| Crystal | Case | Theory | Remark | Lattice thermal conductivity κL at 300 K for a boundary mean free path of 20 nm [W/m·K] | Lattice thermal conductivity κL at 300 K for a boundary mean free path of 100 nm [W/m·K] | Lattice thermal conductivity κL at 300 K for a boundary mean free path of 1000 nm [W/m·K] |
|---|---|---|---|---|---|---|
| AlN | O_N, q = +1, defect density 1×10²⁰ cm⁻³, without phonon-carrier scattering, orientational average | HSE06 (partly with r²SCAN force constants) + T-matrix and Boltzmann transport | the same calculation in r2SCAN missed its lab check on dopants that give free carriers; the defect's scattering is probably a little low | 33.9 | 88.1 | 188 |